First-principles data

| formula | space group | case | theory | remark | result |
|---|---|---|---|---|---|
| the gas-phase ligand exchange SnHCl + BH3 → SnH2 + BH2Cl | - | - | collision-limit rate theory on ωB97M-V//ωB97X-D3(BJ) | not checked against measurements; no saddle was found, and the real rate may be far lower; the pair may be trapped as a complex | log10 of an upper bound on the reaction probability per collision (100 °C, high-pressure limit) -5.0; log10 of an upper bound on the reaction probability per collision (200 °C, high-pressure limit) -3.9; log10 of an upper bound on the reaction probability per collision (300 °C, high-pressure limit) -3.3; log10 of an upper bound on the reaction probability per collision (400 °C, high-pressure limit) -2.8 |
| cubic yttrium sesquioxide | - | nitrogen–germanium defect pair (NO–GeY), charge +1, spin 1/2, on the Y site with 6 O at a mean 2.28 Å, about C1 symmetry, nucleus: O with 3 Y at 2.18 to 2.22 Å, 2.75 Å from the atom with the most spin | HSE06 | - | isotropic ¹⁷O hyperfine coupling a -18.6 MHz; axial ¹⁷O hyperfine coupling b (A∥ = a + 2b) -12.3 MHz; quadrupole coupling eQVzz/h of ¹⁷O -1.09 MHz; field-gradient asymmetry η 0.69; net spin on the atom (in its Voronoi cell) 0.073 electrons; net s spin on the atom (in its PAW sphere) 0.003 electrons |
| gas-phase formation of Pt(OOH)Cl(CO)₂ and HCl from PtCl₂(CO)₂ and H₂O₂ by protonolysis | - | - | r²SCAN-D4//ωB97X-D3(BJ) | the same calculation in ωB97M-V missed its lab check on activation energies | activation enthalpy at 298 K (from separated reactants, singlet path) 53.4 kJ/mol |
| diffusion of the Si vacancy along the coincidence interface of tetragonal MoSi2(110) with two sheets of graphene | - | matched at 4:13 surface cells, rotated by 13.9°, graphene strained by 2.1% and 1.8% | rev-vdW-DF2 | the same calculation in r2SCAN missed its lab check; an idealized interface | migration barrier in the easiest direction minus the bulk's, plus the segregation energy -1.07 eV |
| single zinc adatom at a close-packed step of W(110) | - | - | transition-state theory on RPBE with r²SCAN+rVV10's prefactor | the same calculation in r2SCAN+rVV10 missed its lab check on barriers | rate per path of hopping on the terrace (25 °C) 3.6e+08 s⁻¹; rate per path of hopping on the terrace (100 °C) 2.1e+09 s⁻¹; rate per path of hopping on the terrace (250 °C) 1.5e+10 s⁻¹; rate per path of hopping on the terrace (400 °C) 4.4e+10 s⁻¹ |
| interstitial V in amorphous W₃₆Si₁₄N₅₀ | - | largest-void insertion with ionic relaxation, mean of the per-site values | RPBE on r²SCAN geometries | not checked against measurements; a learned potential made the glass; the glass settled further at some sites | solution energy (against bulk V) -0.39 eV |
| α-cristobalite SiO2(101) with 4.9 single silanols per nm² | - | Ir atom (in C6H8Ir; bonded to 4 C, and to O of the surface) of the adsorbed product of the step O-H* + Ir(MeCp)(chd) → O-Ir(chd)* + MeCpH (chd = 1,3-cyclohexadiene), coverage 0.61 per nm² | r²SCAN+rVV10 | the product may have lower forms | shortest bond length Ir-C 2.07 Å; longest bond length Ir-C 2.11 Å; bond length Ir-O (to the surface) 1.92 Å; height above the adsorbate-free surface's top heavy atom 1.3 Å |
| 4H-SiC | P63mc | Si on C's site next to interstitial H, on the hexagonal site of C, net spin 0 μB at charge +1 and 1 μB at charge 0, in a metastable form at charge +1 | HSE06 | one charge is never the lowest (negative U); such energies were too low in their lab check | vertical photoionization energy (electron release from charge 0) 2.06 eV; vertical emission energy if radiative (hole capture at charge 0) 1.08 eV |
| wurtzite aluminium nitride | P6₃mc, hexagonal | hafnium–hafnium defect pair (HfAl–HfAl), charge 0, spin 1, about Cs symmetry, nucleus: Al with 4 N at 1.88 to 1.91 Å, 3.04 Å from the atom with the most spin | DD-PBE0 on HSE06 geometries | the ground state is unsure; the isotropic part lacks core polarization | isotropic ²⁷Al hyperfine coupling a 2.74 MHz; axial ²⁷Al hyperfine coupling b (A∥ = a + 2b) 2.25 MHz |
| single free layer of graphene | - | recoil ejection of C from the surface, C PKA (outermost, 3 C–C bonds to the surface), E_PKA = 21.82 eV at 0° to the outward normal, 3.91 nm² cell, 0 K, 1 trajectory | r²SCAN molecular dynamics | - | magnetic moment within the C's atomic spheres (at 36.93 fs) 1.00 μB; magnetic moment within the C's atomic spheres (at 47.67 fs) 1.03 μB |
| the aqueous cleavage of the Ge-O bond of Ge(SiH3)3-OH (a cluster model of SiGe) by H3PO4 | - | 3 further explicit waters, etchant at 1 mol/L, direct path with no adduct | LC-ωPBE-D3(BJ)/SMD//B3LYP-D4 | this method missed its lab check | Gibbs energy of the reactant complex relative to the separated reactants (25 °C) 13.1 kJ/mol; Gibbs energy of the transition state relative to the separated reactants (Ge-O forms, Ge-O breaks and 2 H transfers, 25 °C) 45.9 kJ/mol; Gibbs energy of the product complex relative to the separated reactants (25 °C) -5.9 kJ/mol |
| amorphous In-Ga-Zn oxide (In:Ga:Zn = 1:1:2) | - | Ga atom (bonded to 4 O; 2.67 Å from the defect) at an O vacancy holding one H (charge +1; as H on metal; the missing O was bonded to 1 Ga and 3 Zn; nearest metals Zn at 1.8 Å, Zn at 1.8 Å, Zn at 2.2 Å, Ga at 2.7 Å and Zn at 3.3 Å) | LAK on r²SCAN geometries | such values missed their lab check; a learned potential made the glass | quadrupole coupling C_Q of ⁷¹Ga -24.3 MHz |
| Ag | Fm-3m | Ru migration by the vacancy mechanism, on Ag's site, paired with a vacancy of Ag | PBEsol on r²SCAN geometries | - | magnetic moment of Ru (in the lowest state) 0 μB |
| zinc-blende indium monophosphide | - | silicon dopant on a phosphorus site (SiP), charge 0, spin 1/2, about Cs symmetry, nucleus: P with 4 In at 2.56 to 2.57 Å, 4.2 Å from the atom with the most spin, mean of 2 alike | r²SCAN on HSE06 geometries | sensitive to the k-mesh; the isotropic part lacks core polarization | isotropic ³¹P hyperfine coupling a 26.3 MHz; axial ³¹P hyperfine coupling b (A∥ = a + 2b) 19.4 MHz |
| non-crystalline InGaZnO₄ carrying 6.9 OH per nm² of surface | - | surface O atom (bonded to Ga and In; 2.8 Å below the adsorbate-free surface's top heavy atom) beside the adsorbed product of the step O-H* + O-AlMe(OiPr)* → (O)2Al(OiPr)* + CH4 (earlier: AlMe2(OiPr) monomer binds at O-H and loses Me as CH4), surface concentration Γ = 0.86 nm⁻² | r²SCAN ΔSCF on r²SCAN+rVV10 geometries | its lab check passed, but had no case like this; one small patch, and a learned potential made the glass; the surface is metastable, as it has a lower form; the product may have lower forms | core-level O 1s binding energy (from the vacuum level of the adsorbate-free surface, calibrated to one measured line) 534.23 eV; core-level O 1s binding-energy shift (relative to the substrate's own line) -0.32 eV; initial-state part of the O 1s shift (relative to the substrate's own line) -0.37 eV; final-state (screening) part of the O 1s shift (relative to the substrate's own line) 0.05 eV |
| polar orthorhombic (Pca21) Hf0.5Zr0.5O2 with Lu on 6.25% of the cation sites and compensating vacancies on 1.56% of the O sites | - | clamped to the polar phase's (001) plane at 0% biaxial strain, in its own lowest orientation, one quasi-random Hf15Zr15Lu2O63 cell | LDA | not checked against measurements | energy relative to the polar Pca21 film 0.0 meV per formula unit |
| gas-phase ligand exchange TiCpCl3 + AlH3 → TiHCl3 + AlH2Cp | - | - | transition-state theory with Eckart tunneling on ωB97M-V//ωB97X-D3(BJ) | not checked against measurements; in ωB97M-V at 300 °C it's limited by the products' separation, so only an upper bound; one step's saddle wasn't found in DFT | log10 of the rate constant in cm³ molecule⁻¹ s⁻¹ (100 °C, high-pressure limit) -22.6; log10 of the rate constant in cm³ molecule⁻¹ s⁻¹ (200 °C, high-pressure limit) -19.5; log10 of the rate constant in cm³ molecule⁻¹ s⁻¹ (300 °C, high-pressure limit) -17.7; log10 of the rate constant in cm³ molecule⁻¹ s⁻¹ (400 °C, high-pressure limit) -16.8 |
| Al₇BN₈ | Cm, monoclinic | niobium dopant on an aluminum site (NbAl), ordered alloy, Wyckoff position 4b, coordinated by 4 N at an average distance of 1.90 Å | HSE06 | the carriers may be the host's own; a charge may not be stable | lowest stable charge -2 e |
| β-trisilicon tetranitride | - | vacancy–hafnium defect pair (VN–HfSi), charge -2, spin 1/2, on the N site with 3 Si at a mean 1.74 Å, about Cs symmetry, nucleus: Si with 3 N at 1.80 to 1.82 Å, 2.62 Å from the atom with the most spin, mean of 2 alike | DD-PBE0 on HSE06 geometries | the isotropic part lacks core polarization | isotropic ²⁹Si hyperfine coupling a 57.8 MHz; axial ²⁹Si hyperfine coupling b (A∥ = a + 2b) -4.61 MHz |
| Si_2O≡Si• center near the interface in model 2 of HfO₂/SiO₂ on Si(001) | - | 0.5 Å into the Si from interface 1, the upper (001) face of Si against SiO2, total charge 0, reaction: Si• + HCl → Si-Cl + H | HSE06 | one path at one site in one model; not checked against measurements | energy of the initial state relative to the neutral dangling bond alone and HCl in the gas 0.01 eV; energy of the transition state relative to the neutral dangling bond alone and HCl in the gas 0.59 eV; energy of the final state relative to the neutral dangling bond alone and HCl in the gas 0.11 eV; reaction energy from separated reactants to separated products 0.05 eV |
| homogeneous gas reaction TiF₄ + GeH₂ → Ti(GeH₂F)F₃ (bond insertion) | - | - | ωB97X-D3(BJ) | - | Ti-F distance (reacting bond in the first reactant) 1.74 Å; Ti-F Mayer bond order (reacting bond in the first reactant) 0.98; Hirshfeld charge on the Ti in the first reactant 0.84 e |
| transition state for the gas-phase protolysis reaction MoO₂Br₂ + CH₃SH → MoO₂(CH₃S)Br + HBr | - | singlet PES | ωB97X-D3(BJ) | - | Mo-Br distance (breaking bond) 2.96 Å; Mo-Br Mayer bond order (breaking bond) 0.40; H-S distance (breaking bond) 1.81 Å; H-S Mayer bond order (breaking bond) 0.28; Mo-S distance (forming bond) 2.42 Å; Mo-S Mayer bond order (forming bond) 0.86 |
| interstitial Ru in amorphous Y₂Si₂O₇ | - | charge state q = +4, electron chemical potential at midgap, average over the cells' most stable sites | r²SCAN+rVV10 on r²SCAN geometries | not checked against measurements; a learned potential made the glass | solution energy (against a free Ru atom) -1.45 eV |
| unsupported (0001) nanosheet of 6 cation layers taken from the wurtzite polymorph of GaN (P6_3mc) | - | 2×2 slab, F⁻ on the positive side and H⁺ on the negative side, each at a coverage of 1 per 35 Å² | r²SCAN on r²SCAN+rVV10 geometries | not checked against measurements; the relaxation didn't fully converge; unsure, as the film's gap is nearly or fully closed in r2SCAN+rVV10; without spin, though a triplet is lower in r2SCAN+rVV10; includes the effect of the field from its faces' net charge; it may have no barrier to the lower form; only metastable | excess energy per surface area (mean of both faces, relative to the crystal and free HF at 0 K) 2.056 J/m²; energy relative to the bulk wurtzite (P63mc) phase and free HF at 0 K 375.7 meV per cation; energy change from the bare film (per pair of charges put on the faces, taking up HF, negative if favorable) -5.440 eV |